Computed values

Crystal & Case & Method & Remark & Thermochemical threshold energy at 0 K [eV] \\
\hline
gas-phase dissociative electron attachment e⁻ + ZrMeF2 → ZrF2 + CH3⁻ & - & PBE0-D3(BJ)//ωB97X-D3(BJ) & not checked against measurements; a ground state's spin is unsure & 3.22 \\
gas-phase dissociative electron attachment e⁻ + AlHEt → AlH + C2H5⁻ & - & PBE0-D3(BJ)//ωB97X-D3(BJ) & not checked against measurements & 2.19 \\
gas-phase dissociative ionization e⁻ + Si(iPr)Cl2 → Si(iPr)Cl + Cl⁺ + 2 e⁻ & - & ωB97M-V//ωB97X-D3(BJ) & not checked against measurements & 16.30 \\
gas-phase dissociative electron attachment e⁻ + ZnEt(OSiH3) → Zn(OSiH3)⁻ + C2H5 & - & B2GP-PLYP-D3(BJ)//ωB97X-D3(BJ) & not checked against measurements & 0.92 \\
gas-phase dissociative electron attachment e⁻ + SnMe(NH2) → Sn(NH2) + CH3⁻ & - & CCSD(T)//ωB97X-D3(BJ) & not checked against measurements & 2.41 \\
gas-phase dissociative electron attachment e⁻ + ZnEtPh → ZnPh⁻ + C2H5 & - & ωB97M-V//ωB97X-D3(BJ) & not checked against measurements & 1.70 \\
gas-phase ion-pair process e + C$_5$F$_{10}$O → CF$_3$C(O)C(CF$_3$)$_2$⁺ + F⁻ + e with the cation as an ion–neutral complex & parent molecule: perfluoro(3-methyl-2-butanone) & B2GP-PLYP-D3(BJ)//ωB97X-D3(BJ) & not checked against measurements & 8.61 \\
gas-phase dissociative ionization e⁻ + RuMe(CO) → Ru(CO)⁺ + CH3 + 2 e⁻ & - & B2GP-PLYP-D3(BJ)//ωB97X-D3(BJ) & not checked against measurements & 10.00 \\